First-principles data

monoclinic CdBe2Te3 (space group #9), (110) slab / r2SCAN+rVV10 / surface energy 0.45 J/m²
orthorhombic LaLuSc2O6 (space group #26) / r2SCAN / shear modulus 84 GPa / Young's modulus 216 GPa
hexagonal RbNbTe2 (space group #194) / r2SCAN+rVV10 / formation energy -0.77 eV per atom
triclinic NaMoO2 (space group #2), temperature: 300 / r2SCAN / lattice thermal conductivity along c at 300 K by the Boltzmann equation in r2SCAN 8.00 W/(m K)
hexagonal TiRuAs (space group #189), (20-21) slab / r2SCAN+rVV10 / surface energy 1.75 J/m²
scheelite SrWO4 (space group #88), (101) slab / r2SCAN / surface energy 0.66 J/m²
tetragonal Al2SiTe (space group #122), temperature: 300, mass of: Si, mass: 72.6 / Boltzmann equation in r2SCAN+rVV10, with Si's mass set to 72.6 / mean lattice thermal conductivity at 300 K by the Boltzmann equation in r2SCAN, with one element's mass changed 23.31 W/(m K) / lattice thermal conductivity in its best direction at 300 K by the Boltzmann equation in r2SCAN, with one element's mass changed 24.05 W/(m K) / lattice thermal conductivity in its worst direction at 300 K by the Boltzmann equation in r2SCAN, with one element's mass changed 21.81 W/(m K) / ratio of the best direction's lattice thermal conductivity to the worst's at 300 K by the Boltzmann equation in r2SCAN, with one element's mass changed 1.10 / mean lattice thermal conductivity with one isotope of each element at 300 K by the Boltzmann equation in r2SCAN, with one element's mass changed 24.17 W/(m K) / mean width of the phonons, as a share of their frequency, at 300 K by the Boltzmann equation in r2SCAN, with one element's mass changed 0.74 %
tetragonal Sr4RuSi (space group #129) / PBEsol / volume 37.8 Å³ per atom
orthorhombic Cs2MgTe2 (space group #36) / DD-r2SCANH with spin-orbit coupling / excess of the least direct gap over the band gap by DD-r2SCANH 0.00 eV
monoclinic Ti2PoO6 (space group #12) / r2SCANh / theoretical band gap 2.46 eV
hexagonal LaP (space group #194) / HSE06 / theoretical band gap 0.20 eV
tetragonal Tl2BaSnTe4 (space group #122) / Boltzmann equation in r2SCAN+rVV10 / share of the lattice thermal conductivity that is tunnelling between modes at 300 K by the Boltzmann equation in r2SCAN 27.53 % / mean width of the phonons, as a share of their frequency, at 300 K by the Boltzmann equation in r2SCAN 4.27 %